Calculated properties

Within SOGGA, Ga substituting for Al in V6AlSn [Pm-3] (1 in 4) (remark: doubtful: it includes the strain energy of another functional's geometry) is found to have a substitution energy E_sub of -0.28 eV.
Ga substituting for Zn in BaSr4Zn [P4/mmm] (1 in 4) was studied in BEEF-vdW (remark: doubtful: it includes the strain energy of another functional's geometry), where its substitution energy E_sub equals -0.36 eV.
Within r2SCAN+rVV10, a Cl-for-S substitution (next to 3 Hf) in trigonal HfSn2S2Se4 [#156] (1-in-8 replacement) (remark: doubtful: it includes the strain energy of another functional's geometry) is found to have a substitution energy E_sub of 0.10 eV.
A Cu-for-Ir substitution in monoclinic Ir4Ni intermetallic [#12] (1-in-24 replacement) was studied in rVV10 (remark: doubtful: it includes the strain energy of another functional's geometry), where its substitution energy E_sub equals 0.29 eV.
A Rh-for-Ga substitution in beta-gallium mononitride (1-in-16 replacement) was studied in r2SCAN+rVV10, where its substitution energy E_sub equals 4.96 eV.
Within r2SCAN+rVV10, a Cd-for-In substitution (site 2 of 7) in rhombohedral In7P6As [#160] (1-in-21 replacement) (remark: doubtful: it includes the strain energy of another functional's geometry) is found to have a substitution energy E_sub of 1.13 eV.
Within PET-MAD-S 1.6 (machine-learned potential), a S-for-Se substitution in a sheet of Sn2Te2Se (1-in-7 replacement) is found to have a substitution energy E_sub of 0.06 eV.
A Ti-for-In substitution in tetragonal Cu2TlInS4 (copper thallium indium sulfide) [#82] (1-in-4 replacement) was studied in r2SCAN, where its substitution energy E_sub equals -1.36 eV.
Al substituting for B in Tl3BS3 [P21/m] (1 in 4) was studied in rVV10, where its substitution energy E_sub equals -0.87 eV.
Within PBEsol, a Hf-for-Nb substitution in tetragonal TaNbMo6 intermetallic [#123] (1-in-4 replacement) is found to have a substitution energy E_sub of 0.18 eV.
Within PBEsol, an In-for-Al substitution (site 1 of 7) in monoclinic GaAl7N7As [#6] (1-in-14 replacement) is found to have a substitution energy E_sub of 2.67 eV.
Within MS-PBEl, a vanadium-for-Ta substitution in tetragonal TiTaMo2 intermetallic [#123] (1-in-8 replacement) (remark: doubtful: it includes the strain energy of another functional's geometry) is found to have a substitution energy E_sub of 0.22 eV.
S substituting for As in In4P3As [Pmm2] (1 in 4) was studied in HSE06, where its substitution energy E_sub equals 0.48 eV.
Within r2SCAN+rVV10, Mn substituting for Ag (site 2 of 2) in BaAg2SnS3Se [P1] (1 in 8) (remark: doubtful: it includes the strain energy of another functional's geometry) is found to have a substitution energy E_sub of -0.27 eV.
I substituting for S (next to 2 Hg, 1 Mg and 1 Zn) in Mg2Hg2ZnS5 [Cm] (1 in 15) was studied in HSE06 (remark: doubtful: it includes the strain energy of another functional's geometry), where its substitution energy E_sub equals 1.54 eV.
Within PBEsol, an Y-for-La substitution (next to 12 Al and 4 Ga) in tetragonal La2GaAl7 intermetallic [#99] (1-in-8 replacement) is found to have a substitution energy E_sub of 0.57 eV.
Au substituting for Zn (next to 8 Y and 6 Zn) in Y6RhZn5 [C2/m] (1 in 15) was studied in r2SCAN+D3(BJ), where its substitution energy E_sub equals -1.02 eV.
Within SCAN+rVV10, a Pt-for-Ir substitution (next to 6 Hf, 4 Ir and 2 Mg) in monoclinic MgHf5Ir6 intermetallic [#12] (1-in-12 replacement) is found to have a substitution energy E_sub of -0.13 eV.
A Zn-for-Ni substitution in tetragonal Ti4NiCu intermetallic [#123] (1-in-4 replacement) was studied in PBEsol, where its substitution energy E_sub equals 0.62 eV.
Within HSE06+D3(BJ), a Ge-for-Bi substitution (site 4 of 4) in triclinic Bi4STe5 [#1] (1-in-12 replacement) (remark: doubtful: it includes the strain energy of another functional's geometry) is found to have a substitution energy E_sub of 0.78 eV.
I substituting for Te (site 5 of 7) in MgCd5HgTe7 [P1] (1 in 14) was studied in MACE-MPA-0 (machine-learned potential), where its substitution energy E_sub equals 0.25 eV.
Within r2SCAN+D3(BJ)-ATM, a Se-for-P substitution in tetragonal BaPt2P (barium platinum phosphide) [#141] (1-in-8 replacement) is found to have a substitution energy E_sub of 0.12 eV.
Within MACE-MPA-0 (machine-learned potential), a Lu-for-La substitution in rhombohedral LaY3O6 (lanthanum yttrium oxide) [#146] (1-in-4 replacement) is found to have a substitution energy E_sub of -0.46 eV.
Within HSE06, Cu substituting for Ti in NiAs-type TiSe [P63/mmc] (1 in 18) (remark: doubtful: it includes the strain energy of another functional's geometry) is found to have a substitution energy E_sub of 1.96 eV.
Within PBEsol, a Zn-for-Rh substitution in tetragonal Mn2Ir9Rh intermetallic [#123] (1-in-4 replacement) is found to have a substitution energy E_sub of -0.05 eV.
An Y-for-Ba substitution in tetragonal Ba2ZnAl7 intermetallic [#115] (1-in-8 replacement) was studied in LDA (remark: doubtful: it includes the strain energy of another functional's geometry), where its substitution energy E_sub equals 0.05 eV.
Within PBEsol, a vanadium-for-Ta substitution (site 1 of 2) in monoclinic TaNbAsP [#7] (1-in-8 replacement) is found to have a substitution energy E_sub of 0.40 eV.
A F-for-O substitution (6-fold site) in orthorhombic BaTi2Nb2O6 (barium titanium niobium oxide) [#65] (1-in-18 replacement) was studied in r2SCAN, where its substitution energy E_sub equals -0.48 eV.
A Zn-for-Au substitution in tetragonal Lu2Au2In intermetallic [#127] (1-in-12 replacement) was studied in r2SCAN+rVV10, where its substitution energy E_sub equals 1.01 eV.
Within r2SCAN+SOC, Al substituting for Mg (12-fold site) in Mg2Ge [P4/nmm] (1 in 16) is found to have a substitution energy E_sub of 0.28 eV.
A Cd-for-Ca substitution in orthorhombic Ca2Ga2O5 (calcium gallium oxide) [#46] (1-in-8 replacement) was studied in PBEsol, where its substitution energy E_sub equals 4.36 eV.
Within HSE06, a Eu-for-Gd substitution in fergusonite gadolinium orthoniobate (1-in-4 replacement) (remark: doubtful: it includes the strain energy of another functional's geometry) is found to have a substitution energy E_sub of 1.43 eV.